Crystal & Space group & Case & Theory & Valence band maximum below the vacuum level [eV] \\
\hline
monoclinic Hf1 Pt3 S8 & C2/m & sheet, 2 layers & HSE06+D3 & 6.7 \\